First-principles data

kotoite-type Cd₃(BO₃)₂ was studied in DFT-HSE06, where its calculated direct gap E_g^dir equals 3.23 eV and its calculated E_gap with SO coupling equals 3.23 eV.

Within DFT-HSE06, Cs1 Ga1 O6 Ti2 (Immm, #71) is found to have a calculated direct gap E_g^dir of 4.73 eV.

Within DFT-HSE06, Hg1 N2 O6 (P4₂/nmc, #137) is found to have a calculated direct gap E_g^dir of 3.98 eV and a calculated E_gap with SO coupling of 3.92 eV.

Within DFT-HSE06, Fe2 Mg1 O4 (C222₁, #20) is found to have a calculated direct gap E_g^dir of 3.44 eV.